Computed values

Pb2CdSnSe4 (R3m), (11-20) surface, 4.2 Å film; LDA; EA: 3.8 eV
tetragonal Tl2ZnF4 (I4/mmm, tetragonal), (001) surface plane, 6.9 Å film; HSE06; EA: 1.7 eV
orthorhombic MgHg2S3 (Cmc2_1, orthorhombic), (100) surface plane, 18.4 Å film; rev-vdW-DF2; EA: 5.0 eV
tetragonal ZrPbO4 (I4_1md, tetragonal), (110) surface plane, 9.8 Å film; HSE06; EA: 6.0 eV
monoclinic Bi4SeTe5 (C2/m, monoclinic), (010) surface plane, 4.3 Å film; HSE12; EA: 4.5 eV
MgCN2 (R-3m), (10-10) surface, 4.7 Å film; LDA; EA: 4.0 eV
monoclinic Cs4RhO4 (C2/m, monoclinic), (010) surface plane, 13.2 Å film; HISS; EA: 2.2 eV
orthorhombic Cd4ZnS4Se (Imm2, orthorhombic), (010) surface plane, 8.1 Å film; r²SCAN+D3(BJ); EA: 4.1 eV
tetragonal MgZn2S3 (I-4m2, tetragonal), (100) surface plane, 3.8 Å film; AM05; EA: 2.9 eV
orthorhombic CuGe2As3 (Imm2, orthorhombic), (100) surface plane, 4.0 Å film; r²SCAN; EA: 4.3 eV
rhombohedral BaVF6 (R-3, rhombohedral), (11-20) surface plane, 3.7 Å film; r²SCAN+SOC; EA: 5.4 eV
BaCu2P4 (Fddd), (010) surface, 5.0 Å film; r²SCAN; EA: 3.5 eV
tetragonal Sr2ZnO2I2 (I4/mmm, tetragonal), freestanding sheet, 2 layers; HISS+SOC; EA: 2.9 eV
trigonal YTlGeBr6 (P312, trigonal), (11-20) surface plane, 10.8 Å film; PBEsol; EA: 3.3 eV
rhombohedral Na2PdCl6 (R-3, rhombohedral), freestanding sheet, 4 layers; LDA; EA: 6.3 eV
anatase HfO2 (I41/amd), (110) surface, 8.4 Å film; HSE06@PBE; EA: 2.1 eV [experiment: HfO2 (phase not stated): electron affinity 2.5 eV]